When Ag2InGaSe4 [P-3m1, #164] is calculated with r2SCAN+D4, the ΔEf is -0.36 eV/atom. When Co2Pt [P-3m1, #164] is calculated with rMS-RPBEl, the total magnetic moment per atom is 1.30 μB/atom.